Simulation summary

Q: What does GAM give for A15 Nb3Au?
A: The density of states within about 0.4 eV of the Fermi energy is 1.237 states/eV per atom.

Q: What does PBEsol give for the (110) face of orthorhombic Ba3Au3Ag2 (Cmcm) (8.8 Å film)?
A: The surface formation energy is 0.64 J m⁻².

Task: estimate the EV93 result for orthorhombic TbZn3 (Pnma).
Answer: computed Eg 0.00 eV

Q: What does r2SCAN give for a neutral O vacancy (site 1 of 3) in BaSrGa4O8 (Imm2) (28-atom cell)?
A: The mean outward relaxation of the nearest neighbours around the defect is -0.224 Å and the maximum change in position of a host atom is 0.338 Å.

Q: What does PBEsol give for Au replacing Nb (AuNb) (11-fold site) in orthorhombic Nb5Si3 (Fmmm) (1 in 20) (remark: doubtful)?
A: The ΔE_sub is 2.10 eV.

Task: estimate the r2SCAN result for Ti replacing Y (TiY) in ThSi2-type YSi2 (I41/amd) (1 in 10).
Answer: density of states within about 0.4 eV of the Fermi energy 0.433 states/eV per atom

Task: estimate the r2SCAN result for Zn substituting for Pd in Nb2Pd4InGa (Pmmm) (1 in 16).
Answer: density of states within about 0.4 eV of the Fermi energy 0.614 states/eV per atom

Task: estimate the HISS result for a (110) slab of TaRh2Al (about 10 Å thick, with Ga for the outermost Al).
Answer: work function φ 4.62 eV

Q: What does MS-B86bl give for P substituting for N (next to 2 Fe) in Ac2FeN3 (Immm) (1 in 18) (remark: doubtful: the moment doesn't fit the electron count, so bands are partly filled on this k-mesh)?
A: The total magnetic moment per cell is 1.072 μ_B and the largest single-site spin moment (m_max) is 2.964 μ_B.

Task: estimate the r2SCAN result for tetragonal PtAgCu3 (I4mm).
Answer: density of states within about 0.4 eV of the Fermi energy 0.380 states/eV per atom

Task: estimate the GAM result for As replacing Sb (AsSb) (11-fold site) in rhombohedral Ti2Ru3Sb2 (R3m) (1 in 14) (remark: doubtful: it includes the strain energy of another functional's geometry).
Answer: ΔE_sub 0.52 eV

Q: What does r2SCAN give for the (10-11) face of rhombohedral FePt4 (R-3m) (7.1 Å film)?
A: The surface formation energy is 2.04 J m⁻².